Computed values

thermal ALD of CoSi on Co/Si-terminated CoSi(100) from CoCp2, then SiHCl3, then H2 (doses: 10 Pa for 2 s then 100 Pa for 10 s then 100 Pa for 10 s, with 5 s purges) was studied in a mean-field microkinetic model on RPBE//rev-vdW-DF2 (worse than guessing on published processes) (remark: this model missed its lab check; growth from the precursor alone may be false; the model has no sink for the precursor's carbon, so any that stays limits growth; some by-products' volatility is assumed; etching; that may be false, as this functional puts deposition too far uphill; etching may be this functional's error), where its net Co growth per cycle (400 °C) equals -2.2 atoms/nm² and its net Si growth per cycle (400 °C) equals -2.2 atoms/nm².

F on O's site next to Zr on Hf's site in HfO2 (space group Pca21) (charge 0, spin 1/2, on the O site with 3 Hf at a mean 2.10 Å, about C1 symmetry, nucleus: Hf with 7 O at 2.05 to 2.20 Å, 3.35 Å from the atom with the most spin) was studied in r2SCAN on HSE06 geometries (remark: hardly checked against measurements for such a metal; the electron may be partly the host's own; the isotropic part lacks core polarization), where its isotropic ¹⁷⁷Hf hyperfine coupling a equals -9.90 MHz and its axial ¹⁷⁷Hf hyperfine coupling b (A∥ = a + 2b) equals 0.94 MHz.

a free-standing Hf0.5Zr0.5O2 slab (parent phase: tetragonal P42/nmc, orientation: (100), cation layers: 8) ((hkl) relative to a 3.6 Å × 3.6 Å × 5.2 Å cell, planes alternately Hf and Zr, 3 O → 2 N, 1 times per face per 37 Å² cell) was studied in r2SCAN+rVV10 (remark: not checked against measurements; the bare film is only metastable; it may have no barrier to the lower form; only metastable), where its energy change from the bare film (per 3 O replaced by 2 N, taking up NH3 and giving off H2O, negative if favorable) equals 4.519 eV and its change in ionisation energy from the bare film (from the bulk band edge, mean of both faces) equals -0.89 eV.

Within DD-r2SCAN, a silicon substitutional paired with a beryllium substitutional (SiC–BeC) in diamond (C) (most stable geometry for each charge state) is found to have a lowest principal value of the elastic dipole (positive if it expands the crystal) (charge 0) of -0.2 eV, a middle principal value of the elastic dipole (positive if it expands the crystal) (charge 0) of 38.2 eV and a highest principal value of the elastic dipole (positive if it expands the crystal) (charge 0) of 38.2 eV.